CHGNet 0.3.0 (machine-learned potential) run on BaVO2S [P4/mmm] (remark: without LO-TO splitting) finished: highest phonon wavenumber at q = 0 (without LO–TO splitting) = 335 cm^-1
DFT-PBEsol run on LaO [Fm-3m], same cell size and shape as CeO (remark: without LO-TO splitting) finished: highest phonon wavenumber at q = 0 (without LO–TO splitting) = 419 cm^-1